DFT results

crystal, space group, system, functional, remark, "orbital magnetoresistance with the field perpendicular to the current (three-axis average, field × mean free path = 100 T nm) [%]", "orbital magnetoresistance with the field perpendicular to the current (three-axis average, field × mean free path = 1000 T nm) [%]", orbital Δρ_∥/ρ_0 averaged over three axes at Bℓ = 100 T·nm [%], orbital Δρ_∥/ρ_0 averaged over three axes at Bℓ = 1000 T·nm [%]
Ca2Pd2Ga, "C2/c, No. 15", "r2SCAN structure, axes b < c < a", LAK + Boltzmann transport with a constant mean free path, not checked against measurements, 2.3, 46, 1.1, 24
Lu2Ni2In, "P4/mbm, No. 127", r2SCAN structure, HSE06 + Boltzmann transport with a constant mean free path, not checked against measurements, 3.1, 75, 0.87, 11
Na3Cu4S4, Pbam, "r2SCAN structure, axes c < a < b", HSE06 + Boltzmann transport with a constant mean free path, not checked against measurements, 1.4, 56, 0.83, 17
LiCaSi2, "Pnma, No. 62", "r2SCAN structure, axes b < a < c", PBEsol + Boltzmann transport with a constant mean free path, not checked against measurements, 0.71, 24, 0.23, 5.7
Sr3Ge2N2, "P21/m, No. 11", "r2SCAN structure, axes b < a < c", LAK + Boltzmann transport with a constant mean free path, not checked against measurements, 1.3, 70, 1.1, 58
BaPdGe3, "I4mm, No. 107", r2SCAN structure, PBEsol + Boltzmann transport with a constant mean free path, not checked against measurements, 1.6, 45, 0.74, 16
L21 Ni2NbGa, -, r2SCAN structure, r²SCAN + Boltzmann transport with a constant mean free path, not checked against measurements; the lattice has imaginary phonons at 295 K in one or more functionals, 0.58, 35, 0.21, 4.1
Ta6Ga5, "P63/mmc, No. 194", r2SCAN structure, PBEsol + Boltzmann transport with a constant mean free path, not checked against measurements, 2.8, 61, 1.5, 21
shandite-type Rh3Pb2S2, -, r2SCAN structure, HSE06 + Boltzmann transport with a constant mean free path, not checked against measurements, 1.1, 31, 0.74, 29
B33 HfNi, Cmcm, "r2SCAN structure, axes a < c < b", r²SCAN + Boltzmann transport with a constant mean free path, not checked against measurements, 0.96, 34, 0.54, 17
CaZnGe, "P63/mmc, No. 194", r2SCAN structure, PBEsol + Boltzmann transport with a constant mean free path, not checked against measurements, 2.6, 120, 0.44, 6.7
LuPdIn, "P-62m, No. 189", r2SCAN structure, LAK + Boltzmann transport with a constant mean free path, not checked against measurements, 2.3, 51, 0.89, 14
Hf5CuSb3, P63/mcm, r2SCAN structure, HSE06 + Boltzmann transport with a constant mean free path, not checked against measurements, 2.9, 56, 1.5, 24
YAl2Ge2, P-3m1, r2SCAN structure, PBEsol + Boltzmann transport with a constant mean free path, not checked against measurements, 0.84, 28, 0.59, 27
ScCu2Si2, "I4/mmm, No. 139", r2SCAN structure, HSE06 + Boltzmann transport with a constant mean free path, not checked against measurements, 0.36, 18, 0.14, 8.2
MoPt2, "Immm, No. 71", "r2SCAN structure, axes a < b < c", r²SCAN + Boltzmann transport with a constant mean free path, not checked against measurements; the lattice has imaginary phonons at 295 K in one or more functionals, 0.81, 26, 0.39, 14